* Fm-3m NbN(100) on Imm2 SrSi6N8(100): r2SCAN+rVV10 (remark: this method failed a lab check: work of separation) interface separation energy 1.96 J/m^2